Simulation summary

junction between β-(AlxGa1−x)2O3 (x = 0.125) and β-AlInxGa1−xO3 (x = 0.5) (substrate: β-AlIn0.5Ga0.5O3(−201)) by a dielectric-dependent hybrid + spin-orbit coupling => electron barrier from the first layer into the second 0.244 eV, calculated first layer's gap 5.03 eV, calculated second layer's gap 5.14 eV
junction between InxGa1−xAs (x = 0.9375) and AlAs1−xSbx (x = 0.5625) (substrate: InAs(001)) by HSE06 + spin-orbit coupling => electron barrier from the first layer into the second 1.09 eV, hole barrier from the first layer into the second -0.0325 eV, calculated first layer's gap 0.277 eV, calculated second layer's gap 1.34 eV
Ge/Hg0.25Zn0.75S0.5Te0.5 on GaAs0.8125Sb0.1875(110) by HSE06 + spin-orbit coupling (remark: this method failed a lab check: barrier for electrons) => electron barrier from the first layer into the second 0.251 eV
junction between In0.625Al0.1875Ga0.1875As and InxAl1−xAs (x = 0.25) (substrate: InP(001)) by HSE06 + spin-orbit coupling => electron barrier from the first layer into the second 0.668 eV, hole barrier from the first layer into the second 0.229 eV, calculated first layer's gap 0.856 eV, calculated second layer's gap 1.75 eV
junction between Si1−xSnx (x = 0.0625) and Si1−xGex (x = 0.0625) (substrate: Si(001)) by HSE06 + spin-orbit coupling => electron barrier from the first layer into the second 0.0365 eV, hole barrier from the first layer into the second 0.191 eV, calculated first layer's gap 0.846 eV, calculated second layer's gap 1.07 eV
junction between GaAs1−xSbx (x = 0.625) and InxAl1−xAs (x = 0.1875) (substrate: In0.215Ga0.785As(001)) by HSE06 + spin-orbit coupling => electron barrier from the first layer into the second 0.0785 eV, hole barrier from the first layer into the second 1.17 eV, calculated first layer's gap 0.722 eV, calculated second layer's gap 1.97 eV
junction between Al0.0625Ga0.9375As0.5Sb0.5 and InxAl1−xAs (x = 0.0625) (substrate: In0.05Ga0.95As(001)) by HSE06 + spin-orbit coupling => electron barrier from the first layer into the second -0.111 eV, hole barrier from the first layer into the second 1.14 eV, calculated first layer's gap 0.930 eV, calculated second layer's gap 1.96 eV
junction between Ge1−xSnx (x = 0.125) and Si0.1875Ge0.71875Sn0.09375 (substrate: Ge0.875Sn0.125(001)) by HSE06 + spin-orbit coupling => electron barrier from the first layer into the second 0.256 eV, hole barrier from the first layer into the second 0.104 eV, calculated first layer's gap 0.268 eV, calculated second layer's gap 0.629 eV
junction between In0.5625Al0.1875Ga0.25As and In0.25Ga0.75As0.25Sb0.75 (substrate: InP(001)) by HSE06 + spin-orbit coupling => electron barrier from the first layer into the second 0.340 eV, hole barrier from the first layer into the second -0.818 eV, calculated first layer's gap 0.882 eV, calculated second layer's gap 0.403 eV
junction between β-Al0.5In0.25Ga1.25O3 and β-(AlxGa1−x)2O3 (x = 0.25) (substrate: β-In0.25Ga1.75O3(010)) by a dielectric-dependent hybrid + spin-orbit coupling => electron barrier from the first layer into the second 0.185 eV, calculated first layer's gap 5.07 eV, calculated second layer's gap 5.24 eV
junction between In0.25Ga0.75As0.1875Sb0.8125 and In0.25Al0.75As0.1875Sb0.8125 (substrate: AlSb(001)) by HSE06 + spin-orbit coupling => electron barrier from the first layer into the second 0.794 eV, hole barrier from the first layer into the second 0.359 eV, calculated first layer's gap 0.260 eV, calculated second layer's gap 1.41 eV
junction between PbTiO3 and NaTaxSb1−xO3 (x = 0.5) (substrate: LaAl0.5Ga0.5O3(001)) by a dielectric-dependent hybrid + spin-orbit coupling (remark: this method failed a lab check: barrier for electrons) => electron barrier from the first layer into the second 1.24 eV
junction between KTaxSb1−xO3 (x = 0.5) and BiLuO3 (substrate: LaScO3(001)) by a dielectric-dependent hybrid + spin-orbit coupling (remark: this method failed a lab check: barrier for electrons) => electron barrier from the first layer into the second 0.391 eV
junction between InxGa1−xAs (x = 0.75) and Al0.5625Ga0.4375As0.375Sb0.625 (substrate: In0.25Al0.75As(001)) by HSE06 + spin-orbit coupling => electron barrier from the first layer into the second 0.977 eV, hole barrier from the first layer into the second -0.280 eV, calculated first layer's gap 0.468 eV, calculated second layer's gap 1.17 eV
junction between InxGa1−xAs (x = 0.375) and In0.3125Al0.6875As0.875P0.125 (substrate: In0.3125Al0.6875As0.875P0.125(001)) by HSE06 + spin-orbit coupling => electron barrier from the first layer into the second 0.736 eV, hole barrier from the first layer into the second 0.439 eV, calculated first layer's gap 0.765 eV, calculated second layer's gap 1.94 eV
junction between ZnxCd1−xSe (x = 0.5) and CdS (substrate: InP(001)) by HSE06 + spin-orbit coupling => electron barrier from the first layer into the second -0.213 eV, hole barrier from the first layer into the second 0.554 eV, calculated first layer's gap 1.75 eV, calculated second layer's gap 2.09 eV